First-principles data

We ran PBE on tetragonal ordered ZnS0.5Se0.5 (space group P-4m2) and found that its cell volume per atom is 22.3 Å3/atom.

When monoclinic CuCo2AlO4 (space group C2/m) (+0.75% biaxial strain parallel to (001)) is calculated with PET-OMAD-S (machine-learned potential), the cell volume per atom is 9.9 Å3/atom.